Calculations on the reaction SiH3CH3* → CH3* + SiH3* on Si-terminated PtSi(011) (axes b < a < c) precovered with 3.8 CH3 per nm² (1.58 nm² cell) with optB88-vdW//rev-vdW-DF2 (remark: the same calculation in rev-vdW-DF2 missed its lab check on clean surfaces' barriers; it binds differently on the clean surface) yield a difference in gas-referenced transition-state energy between the covered and clean surfaces (covered − clean) of 0.03 eV.
With ωB97M-V/C-PCM//B3LYP-D4, we obtain for the aqueous NbO(OH)2-ONbO(OH)2 + H2O2 reaction (Nb–O cleaved, etchant O–O bond preserved, Nb2O5 cluster model) (pathway with the entering group first bound to the metal, at 1 M etchant with 3 more explicit waters) (remark: this method missed its lab check; another path, with a much lower barrier, may be taken instead; rough, as its top isn't a saddle; the metal has fewer neighbors than in many solids, so may react far more easily than its film; the metal may hold too few waters; ωB97M-V's barriers on metals are below measured ones; forms with a further bridge, which can be much lower, were left out) an effective activation Gibbs energy at 25 °C (maximum rise above the lowest preceding minimum, reactants included) of 44.8 kJ mol⁻¹ and a log10 of the per-bond transition state theory rate in s⁻¹ at 25 °C in 1 M etchant of 4.9.
With HSE06 ΔSCF on r2SCAN+rVV10 geometries, we obtain for an N atom (bonded to 2 C and Si, and to Ga of the surface) of intact adsorbed SiH2(NEt2)2 on OH-terminated amorphous InGaZnO4 (6.9 OH nm⁻²) (0.43 nm⁻² coverage) (remark: not checked against measurements; one small patch, and a learned potential made the glass; the surface is metastable, as it has a lower form; at best metastable, as a reacted form is lower; a bond of the surface opens) a core-level N 1s binding-energy shift relative to N bonded to 2 C and Si in gaseous SiH2(NEt2)2 of 0.07 eV.
With LAK with a full core hole on r2SCAN geometries, we obtain for an O atom (neighbours In at 2.05 Å (which has 5 O), In at 2.10 Å (5 O), In at 2.11 Å (6 O)) in amorphous phase of In-Ga-Zn-O with 10:1:1 cation stoichiometry (quenched structure 5, no defects, broadening of 1 eV, energy axis shifted so the ZnO peak matches experiment) (remark: not checked against measurements; a learned potential made the glass) an O K-edge σ_abs at peak 1 of 4 of 0.90 Mb, a X-ray absorption cross-section σ at the 2nd of 4 O K-edge peaks of 0.74 Mb, an O K-edge XANES peak cross-section (peak 3 of 4) of 0.57 Mb and an O K-edge XAS peak cross-section (peak 4 of 4) of 0.28 Mb.
Calculations on an O vacancy defect near the polar-face SiO2/4H-SiC interface, model no. 3 (0.7 Å into the amorphous SiO2 from interface 1, the Si face, (0001), of 4H-SiC against SiO2, total charge 0, reaction: among the atoms of Si-Si + H2, a step that breaks H-H and forms Si-H and Si-H) with RPBE (remark: one path at one site in one model; not checked against measurements) yield an E_IS − E(site⁰) − E(H2, gas) of 0.12 eV and an E_FS relative to neutral site + H2(g) of -1.35 eV.
Calculations on TS2 for the aqueous H2O2 oxidation of the Si-Si bond in the SiH2(SiH3)-SiH3 silicon cluster (1 further explicit water, etchant at 1 mol/L, multistep oxidation; at this point: Si-O forms, Si-Si breaks and O-O breaks) with B3LYP-D4/C-PCM yield a r(Si–Si_leaving) of 2.391 Å, an imaginary frequency magnitude of 148 cm-1, a length of the forming Si–O bond of 2.686 Å and an angle between the incoming and leaving groups at the reaction center of 45 degrees.
With r2SCAN, we obtain for an O atom (bonded to 2 Ga and 1 Zn; 2.52 Å from the defect) at interstitial H (charge -1; as a hydroxyl; nearest metals Zn at 2.3 Å, Zn at 2.4 Å, Zn at 2.6 Å, Ga at 2.8 Å and Ga at 3.5 Å) in amorphous phase of In-Ga-Zn-O with 1:2:1 cation stoichiometry (remark: not checked against measurements; a learned potential made the glass; metals trap two of the electrons, and in HSE06 such forms are almost never as stable as charge +1; includes a lasting rearrangement of the glass; without the cell's charged background, about 0.2 eV higher per unit of positive charge; with the core hole its sign may differ) an O 1s BE shift (initial state only) vs. mean O BE of the defect-free film of -0.16 eV and a change in the atom's initial-state O 1s binding energy on introducing the defect of -0.22 eV.
Calculations on interstitial Na in Mg3CdTe4 in P-43m, No. 215 (ordered phase of the alloy) with DD-RSH-CAM (remark: the guest may have taken a host atom's site; this charge state isn't settled) yield a distance between Na and its nearest neighbor Te in the -1 charge state of 2.85 Å.
With r2SCAN on HSE06 geometries, we obtain for a defect pair of a Mg dopant on a Zr site and a F dopant on an O site in m-zirconium(IV) oxide (charge 0, spin 1/2, on the O site with 3 Zr at a mean 2.09 Å, about C1 symmetry, nucleus: O with 2 Zr at 2.01 to 2.02 Å and 1 Mg at 2.15 Å, 2.73 Å from the atom with the most spin) (remark: this charge is never the stable one; in a test radical the isotropic part was over 25% off the all-electron value) an isotropic ¹⁷O HFCC of -9.19 MHz and a ¹⁷O dipolar hyperfine coupling T (A∥ = a_iso + 2T) of -8.95 MHz.
With r2SCAN on r2SCAN+rVV10 geometries, we obtain for WSe2 (2H polytype, P63/mmc) containing 3.2×10²⁰ F atoms per cm³ on 1% of its Se lattice sites (bulk layered material, dopants in the neutral charge state, periodically repeated, pristine-host r2SCAN+rVV10 cell, Cs (m) point symmetry at the dopant site, without SOC) (remark: not checked against measurements; another form is close in energy, and other methods may prefer it) an E_c(0.25 of K→H) − E_CBM in the undoped host of 0.256 eV, a variation with doping of E_c − E_CBM for the valley at 0.25 of the way from K to H of -0.017 eV, an energy of the K valence-band valley below the valence-band maximum in the undoped host of 0.224 eV and a variation with doping of the valence-band valley depth at K below the VB maximum of 0.002 eV.
Calculations on the aqueous cleavage of the Si-N bond of Si(OSiH3)(NH2)2-NHSiH3 (a cluster model of silicon oxynitride) by water (helped by NH3) (3 further explicit waters, etchant at 1 mol/L, associative path) with LC-ωPBE-D3(BJ)/SMD//B3LYP-D4 (remark: this method missed its lab check) yield a Gibbs energy change ΔG for forming the prereaction complex from the separated reactants at 25 °C of 24.1 kJ mol⁻¹, a first transition-state free energy referenced to the reactants at infinite separation (silicon–oxygen bond formation, 25 °C) of 49.6 kJ mol⁻¹, a Gibbs free energy of the first intermediate (adduct) relative to the separated reactants at 25 °C of 44.2 kJ mol⁻¹, a ΔG of the second intermediate vs. separated reactants (adduct, 25 °C) of 42.4 kJ mol⁻¹, a relative Gibbs energy of intermediate 3 (adduct, 25 °C, separated reactants = 0) of -8.3 kJ mol⁻¹ and a ΔG(TS4) vs. separated reactants (H transfer, 25 °C) of 41.1 kJ mol⁻¹.
Calculations on the reaction Al(N(CH3)2)(Me-amd)* → Al(Me-amd)* + N(CH3)2* on Al-terminated NiAl(100) (Me-amd: N,N'-dimethylacetamidinate) with rev-vdW-DF2 yield an Al-N bond length in the transition state (breaking bond) of 2.52 Å, a modulus of the imaginary harmonic frequency of the transition structure on a rigid slab of 75 cm-1 and a zero-point vibrational energy correction to the forward reaction barrier of -0.08 eV.
With transition-state theory on r2SCAN+rVV10, we obtain for the reaction O-SiH2(NHtBu)* + O3 → O-SiH(NHtBu)(OOOH)* (oxidant's insertion; following O-H* + SiH2(NHtBu)2 → O-SiH2(NHtBu)* + tBuNH2; the grafted Si is bonded to one O of the surface) on α-cristobalite SiO2(101) with 4.9 single silanols per nm² (1.63 nm² cell) (remark: not checked against measurements; one determinant describes ozone poorly) a log10(rate/s⁻¹) per free site from the gas at 1 Torr, 100 °C of 4.6, a log10(rate/s⁻¹) per free site from the gas at 1 Torr, 200 °C of 4.0, a log10(rate/s⁻¹) per free site from the gas at 1 Torr, 300 °C of 3.7, a log10(rate/s⁻¹) per free site from the gas at 1 Torr, 400 °C of 3.5, a common logarithm of the rate constant in s⁻¹ for the adsorbed reactant to cross the barrier at 100 °C of 11.0 and a common logarithm of the rate constant in s⁻¹ for the adsorbed reactant to cross the barrier at 200 °C of 11.2.
Calculations on a C atom (in C4H12N2Si; bonded to 3 H and N; one of 3 alike) of the adsorbed product of the step N-SiH(NMe2)2* + H → N-SiH(NMe2)(NMeCH2)* + H2 (earlier: SiH(NMe2)3 binds at N-H and loses NMe2 as HNMe2) on NH2/NH-terminated β-Si3N4(0001) with 6.0 NH2 nm⁻² and 6.0 NH nm⁻² (0.67 nm⁻² coverage) with r2SCAN ΔSCF on r2SCAN+rVV10 geometries (remark: its lab check passed, but had no case like this; the product may have lower forms) yield a C 1s core-level binding energy (CLBE, from the surface's pre-adsorption vacuum level, aligned to one measured peak) of 290.12 eV.
Calculations on the reactant complex of the gas-phase protolysis TaF5 + CH3SH → Ta(CH3S)F4 + HF (singlet) with ωB97X-D3(BJ) yield a length of the Ta–F bond that is cleaved in the reaction of 1.89 Å, a Ta–F Mayer BO (bond cleaved in the reaction) of 1.00, a length of the H–S bond that is cleaved in the reaction of 1.34 Å, a H–S Mayer BO (bond cleaved in the reaction) of 0.95, a Ta-S bond distance (bond that forms during the reaction) of 2.70 Å and a MBO(Ta–S) for the bond formed during the reaction of 0.45.
With r2SCAN on HSE06 geometries, we obtain for a defect pair of a S dopant on a N site and a Li dopant on an Al site in wurtzite aluminium nitride in P63mc, No. 186 (charge +1, spin 1, about Cs symmetry, nucleus: S with 3 Al at 2.22 to 2.25 Å and 1 Li at 2.27 Å, part of the defect, 3.03 Å from the atom with the most spin) a net unpaired spin inside the atomic Voronoi polyhedron of 0.129 electrons.
With transition-state theory with Eckart tunneling on PW6B95-D3(BJ)//ωB97X-D3(BJ), we obtain for the gas-phase ligand exchange SiF4 + BBr3 → SiBrF3 + BBr2F (remark: not checked against measurements) a log10(k_∞/cm³ molecule⁻¹ s⁻¹) at 100 °C of -30.2, a log10(k_∞/cm³ molecule⁻¹ s⁻¹) at 200 °C of -26.9, a log10(k_∞/cm³ molecule⁻¹ s⁻¹) at 300 °C of -24.6 and a log10(k_∞/cm³ molecule⁻¹ s⁻¹) at 400 °C of -23.0.
Calculations on a Hf dopant on a Mg site in rocksalt magnesium monoxide (charge 0, spin 1, about C2h symmetry, nucleus: Hf with 6 O at 2.19 to 2.22 Å, part of the defect and with the most spin) with r2SCAN on HSE06 geometries yield a net unpaired spin inside the atomic Voronoi polyhedron of 1.066 electrons.
With rev-vdW-DF2 + harmonic transition-state theory, we obtain for out-diffusion of O at the tetragonal MoSi2(110) surface terminated by both Mo and Si (O areal density 1.9 nm⁻², from the energetically preferred site 2.15–4.3 Å below the surface to that in the top 2.15 Å) (remark: not checked against measurements) a log₁₀ rate constant (s⁻¹) at 200 °C of 4.8, a log₁₀ rate constant (s⁻¹) at 300 °C of 6.2 and a log₁₀ rate constant (s⁻¹) at 400 °C of 7.3.
With r2SCAN+rVV10 with HSE06 band edges, we obtain for a Ti dopant on a Hf site in CdI2-type hafnium(IV) sulfide (remark: this method missed its lab check on levels) a 0–0 transition energy for hole capture starting from charge state -1 of 1.54 eV, a relaxation energy for hole capture in charge state -1 of 0.33 eV, a mean phonon energy ħω for hole capture at q = -1 of 34 meV, a lower bound on the HR factor for hole capture at charge -1 of 9.8, a classical nonradiative hole-trapping barrier (defect charge -1 before capture) of 1.11 eV and a free-to-bound emission linewidth at 300 K (hole capture in charge state -1) of 0.33 eV.
With HSE06, we obtain for Ag on Si's site in 3C-SiC in F-43m (3C polytype, charge +1, spin 1, about C3v symmetry, nucleus: Si with 4 C at 1.87 to 1.89 Å, 3.76 Å from the atom with the most spin, mean of 3 alike) (remark: the isotropic part lacks core polarization) an A_iso(²⁹Si) of -3.59 MHz and an anisotropic part b of the silicon-29 hyperfine interaction (where A∥ = a + 2b) of -0.27 MHz.
Calculations on a defect pair of In on a lattice site and Ga on a lattice site in diamond cubic elemental silicon (total magnetic moment 1 μB for q = -1 and 0 μB for q = -2) with HISS (remark: the pair isn't bound at some charges; such values missed their lab check) yield a free-to-bound emission linewidth at 0 K (hole capture in charge state -2) of 0.16 eV.
Calculations on SiH3 adsorbed on the Si-terminated Mo3Si(110) surface pre-covered by 17.7 Mo nm⁻² (slab area 1.35 × 10⁻¹⁴ cm² per cell) with r2SCAN+rVV10//rev-vdW-DF2 (remark: the same calculation in rev-vdW-DF2 missed its lab check on clean surfaces; an adsorbed state may be short-lived) yield a reaction energy of formation from gaseous SiH4 and gaseous H2 of -1.29 eV and a shift in adsorption energy vs. the clean surface (positive if weaker) of 0.02 eV.
With HSE06, we obtain for interstitial O near the interface of SiO2 on the polar faces of GaN (0.8 Å into the amorphous SiO2 from interface 1, the Ga face, (0001), of GaN against SiO2, bonded to 2 Ga + 1 Si at charge +1, bonded to 1 Ga + 1 Si at charge -2) (remark: one site in one model; the defect moves or rebonds away from this site; this method missed its lab check) an ε(+1/0) − E_VBM, GaN of 0.44 eV, a depth of the (+1/0) level below the GaN conduction band minimum of 2.77 eV, an ε(+1/0) − E_VBM, a-SiO2 of 1.48 eV, a CTL (+1/0) depth below the a-SiO2 CBM of 5.99 eV, an ε(0/-2) − E_VBM, GaN of 2.06 eV and a depth of the (0/-2) level below the GaN conduction band minimum of 1.15 eV.
With r2SCAN, we obtain for an In atom (bonded to 5 O; 3.06 Å from the defect) at interstitial H (charge -1; as H on metal; nearest metals Ga at 1.6 Å, Ga at 2.0 Å, Ga at 2.9 Å, Ga at 3.0 Å and In at 3.1 Å) in amorphous indium gallium oxide with an atomic In:Ga ratio of 1:2 (remark: such values missed their lab check, which had only other elements; a learned potential made the glass; usually not the lowest form at this charge) a ¹¹⁵In quadrupolar coupling constant C_Q of -148 MHz and an EFG asymmetry parameter η of 0.34.
With r2SCAN, we obtain for the Mo primary knock-on atom (PKA) in MoS2 (moly disulfide) (2H, PKA with 6 S neighbours, 150 atoms, T = 0 K, r2SCAN+rVV10 lattice, direction [0.69 0.31 -1 -0.51], 31° from the closest bond vector, passing 1.2 Å from the S atom 2.1 Å ahead, one run with E_PKA = 22.6 eV) (remark: not checked against measurements) an excess energy of the relaxed damaged cell over the undamaged cell of 8.80 eV.
With binary-encounter-Bethe (BEB) theory on G0W0 levels//ωB97X-D3(BJ), we obtain for gaseous Y(allyl)3 (name: tris(allyl)yttrium) (remark: not checked against measurements) a total electron-impact ionization cross section at 8 eV of 0.188 Å², a total electron-impact ionization cross section at 10 eV of 1.76 Å², a total electron-impact ionization cross section at 12 eV of 3.41 Å², a total electron-impact ionization cross section at 15 eV of 6.93 Å², a total electron-impact ionization cross section at 20 eV of 13.4 Å² and a total electron-impact ionization cross section at 30 eV of 22.5 Å².
With HSE06, we obtain for O on a lattice site in diamond-cubic germanium (at the measured lattice, charge -1, C2v symmetry, local vibrational mode: the 2nd highest of 2) a harmonic wavenumber for a supercell of 64 lattice sites with single-k-point sampling of 317 cm-1.
With r2SCAN with semicore states, we obtain for an O atom (bonded to 1 In and 2 Ga at 1.82 to 2.11 Å) (the higher in coupling of 2 such) in amorphous indium gallium oxide with an atomic In:Ga ratio of 1:1 (quenched sample no. 7, free of defects) (remark: such values missed their lab check; a learned potential made the glass) a ¹⁷O C_Q of 5.61 MHz.
Calculations on an O atom (bonded to 1 In and 3 Zn; 2.74 Å from the defect) at interstitial H (charge -1; as H on metal; nearest metals Zn at 1.6 Å, In at 1.8 Å, Zn at 2.4 Å, Zn at 2.9 Å and Zn at 3.1 Å) in amorphous indium zinc oxide with an atomic In:Zn ratio of 1:2 with r2SCAN (remark: such values missed their lab check; a learned potential made the glass; usually not the lowest form at this charge) yield a ¹⁷O C_Q of -1.04 MHz and an EFG asymmetry parameter η of 0.66.
With CCSD(T)//ωB97X-D3(BJ), we obtain for the insertion reaction ZrCl4 + GeH2 → Zr(GeH2Cl)Cl3 in the gas phase (remark: the same calculation in ωB97M-V missed its lab check on transition metals' reaction enthalpies; the bond is only partly broken in the product) a ΔH_rxn at 298 K of -94.1 kJ mol⁻¹.
With optB88-vdW on rev-vdW-DF2 geometries, we obtain for an ordered monolayer of the amine C4H11N (R-NH2 → RNH2*, R = butyl) on unmodified ZrN (100) surface (Γ = 3.18 molecules nm⁻², 1/cell) (remark: this kind of calculation missed its lab check; such changes were mostly too negative; noisy by about 0.05 eV; its size may be too small, as electrons can leak through the layer) a WF shift vs. uncoated substrate of -1.04 eV.